At the GAM level, a neutral fluorine vacancy in Li2RhO2F (space group P-3m1) (54-atom cell) shows a net magnetic moment of the simulation cell (spin only) of 1 μB and a largest local spin magnetic moment μ_spin of 0.093 μB.
At the r²SCAN+SOC level, a germanium-for-tantalum substitution in M'-GdTaO4 (1 in 4) shows a net magnetic moment of the simulation cell (spin only) of 26.9 μB, a largest local spin magnetic moment μ_spin of 6.725 μB and a magnitude of the largest atomic orbital magnetic moment of 0.013 μB.
At the PBEsol level, a neutral antimony vacancy (site 1 of 4) in ordered Ga0.25Al0.75Sb (space group P3m1) (32-atom cell) (remark: doubtful: the moment doesn't fit the electron count, so bands are partly filled on this k-mesh) shows a net magnetic moment of the simulation cell (spin only) of 0.667 μB and a largest local spin magnetic moment μ_spin of 0.041 μB.
According to BEEF-vdW, Co substituting for Mn in MnF2 (space group Pbcn) (1 in 8) has a net magnetic moment of the simulation cell (spin only) of 2 μB and a largest local spin magnetic moment μ_spin of 4.565 μB.
At the GAM level, a phosphorus-for-germanium substitution in Zr3GeO8 (space group I-42m) (1 in 4) shows a net magnetic moment of the simulation cell (spin only) of 0.999 μB and a largest local spin magnetic moment μ_spin of 0.318 μB.
According to r2SCAN, a neutral indium vacancy (site 2 of 2) in VIn2AlO6 (space group R3) (40-atom cell) has a net magnetic moment of the simulation cell (spin only) of 5 μB and a largest local spin magnetic moment μ_spin of 1.616 μB.
At the r2SCAN level, a neutral aluminum vacancy in Ga2Al3BN6 (space group R3) (48-atom cell) shows a net magnetic moment of the simulation cell (spin only) of 3 μB and a largest local spin magnetic moment μ_spin of 0.525 μB.
At the r²SCAN+rVV10 level, a fluorine-for-oxygen substitution (site 5 of 5) in Co2B2O5 (space group P-1) (1 in 20) shows a net magnetic moment of the simulation cell (spin only) of 23 μB and a largest local spin magnetic moment μ_spin of 2.628 μB.
At the r²SCAN+rVV10 level, a neutral tellurium vacancy in SrNi2TeO6 (space group R3) (40-atom cell) (remark: doubtful: a label or description may not fit the structure that was computed) shows a net magnetic moment of the simulation cell (spin only) of 2 μB and a largest local spin magnetic moment μ_spin of 1.685 μB.
At the LDA level, a neutral mercury vacancy (site 3 of 3) in Cd2Hg5Te7 (space group I-4m2) (28-atom cell) (remark: doubtful) shows a net magnetic moment of the simulation cell (spin only) of 0.204 μB and a largest local spin magnetic moment μ_spin of 0.020 μB.
At the r2SCAN level, an iron-for-cobalt substitution (next to 9 Co and 3 Ni) in Co3PdNi (space group R3m) (16.7% Fe) (remark: doubtful: differences from other cells or methods may come from unequal k-meshes, smearings or other settings) shows a net magnetic moment of the simulation cell (spin only) of 14.4 μB.
At the r²SCAN+rVV10 level, an iridium-for-silver substitution in Ag2CO3 (space group P2_1/m) (25% Ir) (remark: doubtful) shows a net magnetic moment of the simulation cell (spin only) of 0.331 μB and a largest local spin magnetic moment μ_spin of 0.210 μB.
According to vdW-DF, a phosphorus-for-sulfur substitution (site 1 of 7) in Hf3ZrS7Se (space group P3m1) (1 in 28) (remark: doubtful) has a net magnetic moment of the simulation cell (spin only) of 0.000 μB and a largest local spin magnetic moment μ_spin of 0.000 μB.
According to HISS, Zn substituting for Co (site 1 of 3) in La2Co3NiSi4 (space group C222) (1 in 9) (remark: doubtful) has a net magnetic moment of the simulation cell (spin only) of 14.46 μB.
At the PBEsol level, an antimony-for-selenium substitution (site 2 of 5) in Cd6Zn2Se5Te3 (space group P3m1) (1 in 15) (remark: doubtful) shows a net magnetic moment of the simulation cell (spin only) of 0.131 μB and a largest local spin magnetic moment μ_spin of 0.026 μB.
At the HSE06 level, a neutral strontium vacancy (5-fold site) in Sr2ScO3F (space group P4/nmm) (28-atom cell) shows a net magnetic moment of the simulation cell (spin only) of 2 μB.